* a-In–Ga–Zn–O with cation ratio In:Ga:Zn = 1:3:6, O atom (neighbours Zn at 1.83 Å (which has 2 O), Zn at 1.91 Å (4 O), Zn at 1.96 Å (4 O); 3.29 Å from the defect) at an O vacancy holding one H (charge 0; as H on metal; the missing O was bonded to 2 Ga and 2 Zn; nearest metals Zn at 2.0 Å, Zn at 2.1 Å, Ga at 2.1 Å, Ga at 2.3 Å and Zn at 3.1 Å): LAK on r2SCAN geometries (remark: not checked against measurements; a learned potential made the glass; this form is never the stable one in HSE06) ¹⁷O Fermi contact term -29.5 MHz, smallest-magnitude principal component of the oxygen-17 hyperfine interaction -17.7 MHz, oxygen-17 principal hyperfine parameter A of intermediate magnitude -18.5 MHz, ¹⁷O hyperfine principal value (largest in magnitude) -52.4 MHz